Within DD-PBE0 on HSE06 geometries, the B_{Si}–Se_{Si} complex in silicon (charge 0, spin 1/2, about Cs symmetry, nucleus: Si with 3 Si at 2.34 to 2.35 Å and 1 Se at 2.51 Å, 4.02 Å from the atom with the most spin) (remark: probably depends on the cell's size; the isotropic part lacks core polarization) is found to have a ²⁹Si isotropic hyperfine coupling constant of -15.9 MHz and a b(²⁹Si) (A∥ = a + 2b) of -9.60 MHz.
Within DFT-HSE06, Ag_{Si} in β-silicon carbide (3C polytype, charge +1, spin 1, about C3v symmetry, nucleus: Si with 4 C at 1.88 to 1.89 Å, 1.88 Å from the atom with the most spin, mean of 3 alike) (remark: the isotropic part lacks core polarization) is found to have a ²⁹Si isotropic hyperfine coupling constant of 10.1 MHz and a b(²⁹Si) (A∥ = a + 2b) of 0.15 MHz.
Within r²SCAN on HSE06 geometries, Ti_{Hf} in hafnon (hafnium orthosilicate) (charge -1, spin 1/2, about D2d symmetry, nucleus: Si with 4 O at 1.61 to 1.63 Å, 2.97 Å from the atom with the most spin, mean of 2 alike) (remark: the isotropic part lacks core polarization) is found to have a ²⁹Si isotropic hyperfine coupling constant of -0.76 MHz and a b(²⁹Si) (A∥ = a + 2b) of -0.54 MHz.
Hg_{Si} in β-silicon nitride (charge 0, spin 1, about Cs symmetry, nucleus: Si with 4 N at 1.71 to 1.73 Å, 1.73 Å from the atom with the most spin) was studied in PBEsol on HSE06 geometries (remark: the isotropic part lacks core polarization), where its ²⁹Si isotropic hyperfine coupling constant equals 9.82 MHz and its b(²⁹Si) (A∥ = a + 2b) equals 0.18 MHz.
The B_{Ge}–F_{i} complex in zinc-blende Si0.5Ge0.5 (an ordered alloy, charge -1, spin 1/2, about Cs symmetry, nucleus: Si with 4 Ge at 2.39 to 2.40 Å, 5.51 Å from the atom with the most spin) was studied in DFT-HSE06 (remark: this charge is never the stable one; probably depends on the cell's size; the isotropic part lacks core polarization), where its ²⁹Si isotropic hyperfine coupling constant equals -48.4 MHz and its b(²⁹Si) (A∥ = a + 2b) equals -3.25 MHz.
Within DD-PBE0 on HSE06 geometries, Co_{Si} in sinoite (disilicon dinitride oxide) (charge 0, spin 5/2, about C1 symmetry, nucleus: Si with 1 O at 1.62 Å and 3 N at 1.71 to 1.73 Å, 3.06 Å from the atom with the most spin) (remark: the isotropic part lacks core polarization) is found to have a ²⁹Si isotropic hyperfine coupling constant of -1.32 MHz and a b(²⁹Si) (A∥ = a + 2b) of -0.58 MHz.
Within r²SCAN on HSE06 geometries, the C_{N}–Si_{B} complex in h-boron nitride in P63/mmc (at the measured lattice, charge +1, spin 1/2, about Cs symmetry, nucleus: Si with 3 N at 1.67 to 1.94 Å and 1 C at 1.74 Å, part of the defect, 1.74 Å from the atom with the most spin) (remark: the isotropic part lacks core polarization) is found to have a ²⁹Si isotropic hyperfine coupling constant of 37.0 MHz and a b(²⁹Si) (A∥ = a + 2b) of -4.16 MHz.
The S_{O}–F_{i} complex in low quartz (silicon dioxide) (charge 0, spin 1/2, about C1 symmetry, nucleus: Si with 3 O at 1.60 to 1.61 Å and 1 S at 2.09 Å, 2.09 Å from the atom with the most spin) was studied in DD-PBE0 on HSE06 geometries (remark: the isotropic part lacks core polarization), where its ²⁹Si isotropic hyperfine coupling constant equals 28.3 MHz and its b(²⁹Si) (A∥ = a + 2b) equals -0.59 MHz.
Nb on Hf's site next to Si on Hf's site in monoclinic HfO2 in P21/c (charge -1, spin 1, about C1 symmetry, nucleus: Si with 5 O at 1.69 to 1.86 Å, part of the defect, 3.26 Å from the atom with the most spin) was studied in r²SCAN on HSE06 geometries (remark: the isotropic part lacks core polarization), where its ²⁹Si isotropic hyperfine coupling constant equals -52.7 MHz and its b(²⁹Si) (A∥ = a + 2b) equals -1.17 MHz.